Sb on the Sn site (Sb_{Sn}) (next to 6 Te) in trigonal ZrSnS₂Te₂ in P3m1, #156 (1 out of 8) was studied in r2SCAN, where its near-Fermi-level density of states (DOS, window half-width ≈ 0.4 eV) equals 0.335 states/eV per atom.

Ag on the Pt site (Ag_{Pt}) in cubic SrCa₃Pt in Pm3̄m, #221 (with 12.5% silver) was studied in rev-vdW-DF2, where its near-Fermi-level density of states (DOS, window half-width ≈ 0.4 eV) equals 0.655 states/eV per atom.

Within HSE06, neutral antisite Nb on the Pd sublattice (Nb_{Pd}) in tetragonal NbRhPtPd in I4̄m2, #119 (supercell of 32 atoms) is found to have a near-Fermi-level density of states (DOS, window half-width ≈ 0.4 eV) of 0.420 states/eV per atom.

A neutral Sn vacancy (V_{Sn}) in tetragonal YAlSn₂ in P4/mmm, #123 (supercell of 32 atoms) was studied in r2SCAN+D3(BJ), where its near-Fermi-level density of states (DOS, window half-width ≈ 0.4 eV) equals 0.440 states/eV per atom.